Calculated properties

vdW-DF-C09 predicts that monoclinic CsRbSb2S4 in No. 5 has a hole effective mass mh* harmonically averaged over directions of 2.152 m0.
DFT (r2SCAN) predicts that orthorhombic ScIrGa(001) in No. 62 (11.2 Å thick) has a vacuum work function of 4.49 eV.
PET-OMat-S (machine-learned potential) gives a neutral C vacancy (next to 3 Si and 1 Sn) in Sn2Si4C3Ge3 in P1 (24-atom cell, from the pure elements) a formation enthalpy of 0.23 eV.
HSE12s gives tetragonal Ba2YO3F(100) in No. 129 (10.8 Å thick) a calculated bandgap of 3.60 eV.